DFT results

As measured, AgTaO3 (perovskite type) has a density of 9.244 g/cm³ (X-ray cell volume). rhombohedral silver tantalum oxide (AgTaO3) (R-3c, No. 167) was studied in DFT-PBEsol, where its calculated density equals 9.346 g/cm³, its mean nearest-neighbor separation equals 2.066 Å, its unit-cell parameter a equals 5.477 Å, its c-axis lattice parameter equals 13.82 Å and its mean distance between the silver site and the 6 closest atoms equals 2.590 Å.
ZrPCl (P3m1) (-1.2% biaxial strain in the (0001) plane) was studied in hybrid DFT (HSE06), where its calculated lowest direct bandgap equals 2.538 eV.